First-principles data

Task: estimate the optB86b-vdW result for PbSiGe₆ (space group I4̄, tetragonal) (biaxial ε_∥ = +1%, (001) plane).
Answer: mean atomic volume 25.6 Å³/atom